DFT results

o-HfO2 [Pca21], Hf-site La next to Hf-site Zr, q = 0, S = 1/2, approximately C1 symmetry; HSE06 hybrid DFT (remark: a lower, rearranged state exists; the electron may be partly the host's own); net spin on all the Hf atoms: -0.02 electrons; net spin on all the La atoms: 0.03 electrons; net spin on all the O atoms: 0.99 electrons; net spin on all the Zr atoms: 0.00 electrons